Within r2SCAN meta-GGA, ZrNbMoMn₃ (space group #186) is found to have a modulus of rigidity (G) of 76 GPa and a tensile modulus of 191 GPa.
Ta₂ReMn (space group #225) (double counting: fixed, bands: r2scan, kelvin: 600) was studied in r²SCAN+DMFT at 600 K with a fixed double counting, paramagnetic, where its charge gap of the paramagnetic DMFT solution equals 0.0 eV, its DFT+DMFT mass enhancement factor equals 1.07, its Sommerfeld coefficient γ per formula unit from DMFT equals 2.9 mJ/(mol K²), its long-lived local magnetic moment (DMFT) equals 0.00 μ_B and its highest DMFT-calculated instantaneous local moment along the quantization axis equals 1.70 μ_B.
The (101) face of strontianite (SrCO₃) was studied in r2SCAN meta-GGA, where its valence band maximum below the vacuum level equals 5.53 eV.
Within r2SCAN meta-GGA, MnFe₂CoPt₄ (space group #123) is found to have a formation energy per atom of -0.40 eV atom⁻¹.
Within r2SCAN meta-GGA, Sr3V2O8 (space group R-3m) is found to have a mass per unit volume of 4.48 g cm⁻³, a decomposition energy ΔE_d (compound minus competing phases) of -90 meV atom⁻¹ and a cohesive energy of 6.01 eV atom⁻¹.
Within r2SCAN meta-GGA, VCr₄Sb₅ (space group #194) is found to have an incompressibility of 79 GPa.
Within r2SCAN meta-GGA, Li₈FeCo₇Ge₈ (space group #115) is found to have an incompressibility of 57 GPa.
CuCl₂ (space group #88) was studied in r²SCAN+U (remark: not an altermagnet), where its maximum spin polarization of the current over all directions equals 0.00 %, its maximum altermagnetic splitting ΔE_max equals 0.00 eV and its average altermagnetic (AM) splitting of opposite-spin bands equals 0.000 eV.
Zn₅N₃ (space group #164) was studied in PET-MAD, harmonic, on a structure that the potential relaxed and DFT didn't, where its lowest Γ-point optical phonon frequency from a machine-learned potential (negative if imaginary) equals 15 1/cm, its highest Γ-point phonon frequency without LO-TO splitting (machine-learning potential) equals 749 1/cm, its lowest cell-doubling zone-boundary phonon frequency (MLIP, imaginary modes shown as negative) equals -7 1/cm and its highest phonon frequency from a machine-learned interatomic potential equals 750 1/cm.
ZrC₂N₄ (space group #60) was studied in PET-MAD, harmonic, on a structure that the potential relaxed and DFT didn't, where its lowest Γ-point optical phonon frequency from a machine-learned potential (negative if imaginary) equals 55 1/cm, its highest Γ-point phonon frequency without LO-TO splitting (machine-learning potential) equals 1644 1/cm, its lowest cell-doubling zone-boundary phonon frequency (MLIP, imaginary modes shown as negative) equals 50 1/cm, its MLIP minimum phonon frequency ω_min (negative if imaginary, otherwise 0) equals 0 1/cm, its highest phonon frequency from a machine-learned interatomic potential equals 1644 1/cm and its MLIP-predicted mean phonon wavenumber equals 681 1/cm.
ZnOs₂O₆ (space group #136) was studied in HSE06 hybrid DFT, where its calculated smallest direct band-gap energy E_g,dir equals 1.48 eV.
Cs₂MnH₉ (space group #194) was studied in r2SCAN meta-GGA, where its ΔE for H₂ release equals -0.01 eV per molecule and its first-stage gravimetric H₂ release capacity equals 0.92 %.
Within r²SCAN+rVV10, SrSn₃Se₄ (space group #221) is found to have a mass per unit volume of 5.68 g cm⁻³, a decomposition energy ΔE_d (compound minus competing phases) of 38 meV atom⁻¹, a cohesive energy of 3.81 eV atom⁻¹ and a density of states at the Fermi level of 0.01 per eV per atom.
Within HSE06 hybrid DFT, Ba₂BiCoO₆ (space group #139) is found to have a calculated E_g of 1.31 eV.
Nb₂InSn (space group #6) was studied in r2SCAN meta-GGA, where its mass per unit volume equals 8.09 g cm⁻³, its decomposition energy ΔE_d (compound minus competing phases) equals 63 meV atom⁻¹, its cohesive energy equals 4.74 eV atom⁻¹ and its density of states at the Fermi level equals 0.98 per eV per atom.
CrTiO4 (space group Cc) was studied in r²SCAN+U, where its calculated E_g equals 0.18 eV.
Cu4GeSi3O12 (space group Pmm2) was studied in r²SCAN+U+rVV10, where its modulus of rigidity (G) equals 31 GPa and its tensile modulus equals 80 GPa.
Within r²SCAN+rVV10, AuSbTe3 (space group P-1) is found to have a total magnetic moment per atom of 0.00 Bohr magnetons per atom.
Within r2SCAN meta-GGA, VBeSi4 (space group I4/mcm) is found to have a total magnetic moment per atom of 0.00 Bohr magnetons per atom.
Within r2SCAN meta-GGA, HfZr₄C₄ (space group #8) is found to have a formation energy per atom of -0.97 eV atom⁻¹.
ScTiN₂ (space group #166) was studied in r2SCAN meta-GGA, where its mass per unit volume equals 4.87 g cm⁻³, its decomposition energy ΔE_d (compound minus competing phases) equals -1 meV atom⁻¹ and its cohesive energy equals 6.64 eV atom⁻¹.
The (011̄2) face of V₁₂Cu₃Ga₄AlN₄ (space group #146) was studied in r2SCAN meta-GGA, where its specific surface energy equals 2.52 J/m^2.
BaLa₃As₃S (space group #59) was studied in r2SCAN meta-GGA, where its formation energy per atom equals -1.98 eV atom⁻¹.
The (100) face of rutile-type RuO₂ was studied in r2SCAN meta-GGA, where its E_vac − E_F equals 5.93 eV. In experiments on RuO2 (P42/mnm), the work function is 4.95 eV (uniformly oxidised above 600 C).